{"compound": "BiSb7Te12", "space_group": "R3m", "system": "+2% biaxial strain in the (0001) plane", "method": "PET-OMAD-S+D3(BJ) (machine-learned potential)", "energy relative to the unstrained structure [meV atom⁻¹]": 3.246, "mean in-plane stress σ_∥ (positive = tensile) [GPa]": 0.782}
{"compound": "CdZn2S3", "space_group": "I-4m2, #119", "system": "-1% (001) biaxial strain", "method": "Stillinger-Weber (force field)", "energy relative to the unstrained structure [meV atom⁻¹]": 1.578, "mean in-plane stress σ_∥ (positive = tensile) [GPa]": -1.173}
{"compound": "Sr3CdFe2O6", "space_group": "C2/m, #12", "system": "+1.6% (100) biaxial strain", "method": "PET-OMat-S (machine-learned potential)", "energy relative to the unstrained structure [meV atom⁻¹]": 4.315, "mean in-plane stress σ_∥ (positive = tensile) [GPa]": 2.851}
{"compound": "ordered LiTa0.5Nb0.5O3", "space_group": "R-3, #148", "system": "shear strain of +4.5% between the [11-20] and [1-100] directions", "method": "PBE", "energy relative to the unstrained structure [meV atom⁻¹]": 7.349, "shear component of the stress tensor [GPa]": 4.804}
{"compound": "Ag6GeCrS8", "space_group": "Pm, #6", "system": "-1% (010) biaxial strain", "method": "PET-OMAD-S (machine-learned potential)", "energy relative to the unstrained structure [meV atom⁻¹]": 1.056, "mean in-plane stress σ_∥ (positive = tensile) [GPa]": -0.817}
{"compound": "Tl3ClBr2", "space_group": "P-6m2", "system": "-2.4% biaxial strain in the (0001) plane", "method": "PET-MAD-S 1.6 (machine-learned potential)", "energy relative to the unstrained structure [meV atom⁻¹]": 3.158, "mean in-plane stress σ_∥ (positive = tensile) [GPa]": -0.583}
{"compound": "Al3P2As", "space_group": "P3m1, #156", "system": "shear strain of +4.5% between the [1-100] and [11-20] directions", "method": "LDA", "energy relative to the unstrained structure [meV atom⁻¹]": 6.504, "shear component of the stress tensor [GPa]": 2.229}
{"compound": "ordered Sn0.5Ge0.5Se0.125Te0.875", "space_group": "Cm, #8", "system": "-1.5% (100) biaxial strain", "method": "PBEsol", "energy relative to the unstrained structure [meV atom⁻¹]": 2.886, "mean in-plane stress σ_∥ (positive = tensile) [GPa]": -1.077}
{"compound": "Ru2RhCo", "space_group": "P2/m", "system": "+3.38% shear strain between [100] and [010]", "method": "MACE-MPA-0 (machine-learned potential)", "energy relative to the unstrained structure [meV atom⁻¹]": 7.835, "shear component of the stress tensor [GPa]": 5.507}
{"compound": "Zn4ZrP2As2", "space_group": "P4/mmm", "system": "-1% biaxial strain in the (001) plane", "method": "SevenNet-l3i5 (machine-learned potential)", "energy relative to the unstrained structure [meV atom⁻¹]": 1.586, "mean in-plane stress σ_∥ (positive = tensile) [GPa]": -1.283}
{"compound": "Sn3PbS2Se2", "system": "atomically thin sheet, biaxially strained in plane by -1.5%", "method": "SevenNet-l3i5 (machine-learned potential)", "energy relative to the unstrained structure [meV atom⁻¹]": 3.006, "mean in-plane 2D stress (positive = tensile) [N/m]": -0.718}
{"compound": "ordered Sn0.75Si0.25", "space_group": "P3m1, #156", "system": "uniaxial [0001] strain of -1.5%", "method": "GFN1-xTB (tight binding)", "energy relative to the unstrained structure [meV atom⁻¹]": 1.557, "stress along the uniaxial loading direction (positive for tension) [GPa]": -0.994}